Simulation summary

compound  symmetry  system  functional  on-site force constant (stiffest axis, with all other atoms held) [eV/Å²]  on-site force constant (middle axis, with all other atoms held) [eV/Å²]  on-site force constant (softest axis, with all other atoms held) [eV/Å²]
4H-SiC  P63mc  Ge on Si's site next to P on Si's site, 4H polytype, charge +1, Cs symmetry, atom: the defect's P, with 4 C as neighbours  r²SCAN  31.0  30.8  30.5
C-type yttria  -  (F_O + Si_Y) complex, charge 0, C1 symmetry, atom: the defect's F, with 3 Y as neighbours  r²SCAN  11.2  5.03  2.15